Calculated properties

fluorinated rutile SnO₂(110) (9.3 F/nm²), top Sn atom (originally bonded to 5 O and 1 F) carrying 1 CF3COO (the surface has 1 F fewer), periodic surface cell, 1.29 nm² in area / r²SCAN+rVV10 (remark: sensitive to the slab's thickness) / atomic charge of Sn from Bader analysis: 2.61 e / total Bader charge of the ligands: -0.64 e / outward shift of the Sn atom: 0.00 Å / length of the shortest bond between Sn and a surface atom: 2.08 Å / number of bonds still linking the Sn atom to the surface: 5
SnF₄(001), top Sn atom (originally bonded to 6 F) carrying 2 HCOO (the surface has 2 F fewer), periodic surface cell, 1.65 nm² in area / r²SCAN+rVV10 / atomic charge of Sn from Bader analysis: 2.78 e / total Bader charge of the ligands: -1.12 e / outward shift of the Sn atom: 0.51 Å / length of the shortest bond between Sn and a surface atom: 2.05 Å / number of bonds still linking the Sn atom to the surface: 4